First-principles data

Cd2GeAs4 [Pnma], In_Ge center, sublattice concentration 1/4; LDA (remark: doubtful: it includes the strain energy of another functional's geometry); ΔE_sub: 0.28 eV
RhAsS [Pca21], Ir_Rh center, sublattice concentration 1/8; PET-OMat-S+D3(BJ) (machine-learned potential); ΔE_sub: 0.17 eV
MnFeCo2Ni4 [P4mm], Ag substituting for Ni (next to 4 Co, 4 Fe and 4 Ni), 1 in 16; PET-OMat-S (machine-learned potential); ΔE_sub: 1.37 eV
Sc6CuTe2 [P-62m], I_Te center, sublattice concentration 1/6; HSE06; ΔE_sub: 1.49 eV
Zr8C5N3 [R-3m], B_N center, sublattice concentration 1/6; HSE06 (remark: doubtful: it includes the strain energy of another functional's geometry); ΔE_sub: 2.77 eV
ScFe4Ga [F-43m], Co substituting for Fe, 1 in 16; PBEsol; ΔE_sub: -0.16 eV
Ca6IrAg5 [C2/m], Pt_Ag center (next to 8 Ca), sublattice concentration 1/15; LDA (remark: doubtful: it includes the strain energy of another functional's geometry); ΔE_sub: -1.28 eV
Fe6GaAl [P4/mmm], Ge_Al center, sublattice concentration 1/4; r2SCAN; ΔE_sub: 0.38 eV
hexagonal tungsten monocarbide [P-6m2], Re_W center, sublattice concentration 1/18; HSE06; ΔE_sub: -0.01 eV
Y2AuAg3 [P4mm], Ca_Y center (next to 6 Ag and 4 Au), sublattice concentration 1/8; HSE06; ΔE_sub: 0.66 eV
GeAs2Te4 [R-3m], C_As center, sublattice concentration 1/8; rSCAN (remark: doubtful: it includes the strain energy of another functional's geometry); ΔE_sub: 3.36 eV
Sc2MnS4 [C2/m], N substituting for S (4-fold site), 1 in 16; HSE06 (remark: doubtful: it includes the strain energy of another functional's geometry); ΔE_sub: 2.82 eV
Ga7NP3As3 [Cm], Si_P center (site 2 of 3), sublattice concentration 1/9; r2SCAN+SOC (remark: doubtful: it includes the strain energy of another functional's geometry); ΔE_sub: 1.92 eV
anti-CdI2-type dititanium monoxide [P-3m1], H_O center, sublattice concentration 1/9; HSE06; ΔE_sub: 4.93 eV
TaNbAsP [Cc], Pb_As center (site 1 of 2), sublattice concentration 1/8; PET-MAD-S 1.6 (machine-learned potential); ΔE_sub: 3.16 eV
Ba2Sr3Ga5Sn [P-6m2], As substituting for Sn, 1 in 4; PBEsol (remark: doubtful); ΔE_sub: -0.51 eV
PtPd2Ge4 [R-3m], Ni_Pt center, sublattice concentration 1/4; r2SCAN; ΔE_sub: 0.77 eV
wurtzite-stannite Cu2CdSiSe4, Hg_Cd center, sublattice concentration 1/4; HSE06 (remark: doubtful: it includes the strain energy of another functional's geometry); ΔE_sub: 0.89 eV
hexagonal tricobalt nitride, Al_Co center, sublattice concentration 1/18; PET-OMat-S (machine-learned potential); ΔE_sub: -0.95 eV
TiCoNi2Al4 [P4/mmm], Hf_Ti center, sublattice concentration 1/4; r2SCAN; ΔE_sub: 0.47 eV
monoclinic WO3 [P21/c], Lu substituting for W (site 2 of 2), 1 in 8; vdW-DF2 (remark: doubtful: it includes the strain energy of another functional's geometry); ΔE_sub: 3.45 eV
barium ferroniobate (Ba2FeNbO6) [Fm-3m], Cl_O center, sublattice concentration 1/24; vdW-DF2 (remark: not the ground state; doubtful: it includes the strain energy of another functional's geometry); ΔE_sub: 1.99 eV
K2NaIrCl6 [I4/m], F_Cl center (2-fold site), sublattice concentration 1/18; HSE06 (remark: doubtful: it includes the strain energy of another functional's geometry); ΔE_sub: -1.36 eV
β-Cr2N [P-31m], W substituting for Cr, 1 in 18; vdW-DF-cx (remark: doubtful: it includes the strain energy of another functional's geometry); ΔE_sub: 0.72 eV
GaSH [P1], P_S center (site 1 of 2), sublattice concentration 1/8; rVV10 (remark: doubtful: the cell isn't fully relaxed); ΔE_sub: 1.98 eV
CrNi6Sb [P4/mmm], Fe substituting for Ni (next to 2 Cr, 8 Ni and 2 Sb), 1 in 24; MACE-MPA-0 (machine-learned potential); ΔE_sub: 0.23 eV
Pd3Bi [Pmma], Si_Bi center (site 2 of 2), sublattice concentration 1/8; HSE06; ΔE_sub: -0.17 eV
Fe3Ge [Fm-3m], Al substituting for Fe (next to 8 Fe), 1 in 24; SevenNet-0 (machine-learned potential); ΔE_sub: -0.14 eV
InGaSTe [P-6m2], Sb_Te center, sublattice concentration 1/8; PBEsol+D3(BJ) (remark: doubtful: it includes the strain energy of another functional's geometry); ΔE_sub: 0.88 eV
AgCu [R-3m], Ir_Cu center, sublattice concentration 1/16; vdW-DF (remark: doubtful: it includes the strain energy of another functional's geometry); ΔE_sub: 0.64 eV
Pb2Sn4S3Se3 [P2/m], Ga substituting for Sn (site 1 of 2), 1 in 8; LDA (remark: doubtful: it includes the strain energy of another functional's geometry); ΔE_sub: 0.24 eV
WMn4Ru [F-43m], Hf_W center, sublattice concentration 1/4; PBEsol; ΔE_sub: -0.33 eV